Simulation summary

## amorphous In-Ga-Zn oxide (In:Ga:Zn = 2:1:3), Zn atom (neighbours O at 1.87, 1.94, 1.97 and 2.03 Å; nearest metal Zn at 2.77 Å; 3.44 Å from the defect) at an O vacancy (charge +2; the missing O was bonded to 1 In and 3 Zn; nearest metals Zn at 1.9 Å, Zn at 2.1 Å, In at 2.5 Å, Zn at 2.6 Å and Zn at 3.1 Å)
r2SCAN ΔSCF results
remark: not checked against measurements; a learned potential made the glass; without the cell's charged background, about 0.2 eV higher per unit of positive charge
core-level Zn 2p binding-energy shift (relative to its element's mean in the defect-free film): -0.39 eV

## gas-phase abstraction NbH3Cp2 + NH2 → NbH2Cp2 + NH3
PW6B95-D3(BJ)//ωB97X-D3(BJ) results
remark: the same calculation in ωB97M-V missed its lab check on activation energies
activation enthalpy at 298 K (from separated reactants, doublet path): -14.1 kJ/mol

## Al3GaP4 (P-43m), germanium-on-phosphorus substitution, ordered compound, μi set to the pure elements
HSE06 results
remark: not checked against measurements
formation energy with Fermi level in mid gap: 2.24 eV
most stable charge with Fermi level in mid gap: -1 e
formation energy with Fermi level at valence band top (charge +1): 2.43 eV
formation energy with Fermi level at valence band top (charge 0): 2.66 eV
formation energy with Fermi level at valence band top (charge -1): 3.39 eV

## indium monophosphide (InP) (F-43m), ordered Al-for-In substitution (1 per 8 In sites), neutral In7AlP8 supercell, space group F-43m
r²SCAN results
remark: good to about 1 Å³
volume change per Al atom (from the pure host): -11.7 Å³